{"formula": "β-Sn", "sg": "I41/amd", "case": "(110) surface, 8.2 Å film", "xc": "GGA-PBEsol", "mean distance to the nearest neighbour [Å]": 2.967, "distance between the film's outermost nuclei [Å]": 6.179, "shortest distance between two atoms [Å]": 2.967}
{"formula": "Fe3Co2", "sg": "R-3m", "case": "(0001) surface, 8.2 Å film", "xc": "EAM (force field)", "surface energy [J/m²]": 2.18}
{"formula": "silicon(IV) oxide(100)", "sg": "P2₁", "case": "13.1 Å thick", "measured": "bulk SiO2 (quartz, P3121): band gap 9.0 eV (approximate)", "xc": "GGA-PBEsol", "calculated band gap [eV]": 1.76}
{"formula": "tin zinc oxide Sn₃ZnO₄", "sg": "Amm2", "case": "2D slab, 2-layer-thick film", "xc": "PBE+D3", "remark": "doubtful", "ionization potential [eV]": 4.78}
{"formula": "MnS", "sg": "R-3m", "case": "Br substituting for S, 1 in 14", "xc": "GGA-PBE", "calculated widest gap near the Fermi level [eV]": 0.917, "calculated gap between filled and empty levels [eV]": 0.000}
{"formula": "rutile magnesium difluoride(001)", "case": "4.5 Å thick", "xc": "DFT-LDA", "electron affinity [eV]": 2.10}
{"formula": "In₃GaAl₂P₂As₄", "sg": "Pm", "xc": "PET-MAD-S 1.6 (machine-learned potential)", "volume [Å³ per atom]": 24.7}
{"formula": "In₂AlPAs₂(010)", "sg": "Imm2", "case": "12.5 Å thick", "xc": "r2SCAN meta-GGA", "surface energy [J/m²]": 0.61}
{"formula": "titanium palladium germanide TiPdGe", "sg": "P6̄2m", "case": "(101̄0) facet, 18.9 Å thick", "xc": "GGA-PBEsol", "surface energy [J/m²]": 1.83}
{"formula": "monoclinic hafnium(IV) oxide(001)", "case": "7.9 Å thick", "measured": "HfO2 (phase not stated): electron affinity 2.7 eV", "xc": "r2SCAN meta-GGA", "electron affinity [eV]": 2.73}
{"formula": "Ra", "sg": "Im-3m", "case": "(110) surface, 7.2 Å film", "xc": "GGA-PBEsol", "work function [eV]": 2.38}
{"formula": "chalcopyrite silver indium ditelluride(110)", "case": "6.8 Å thick", "xc": "WC", "electron affinity [eV]": 4.28}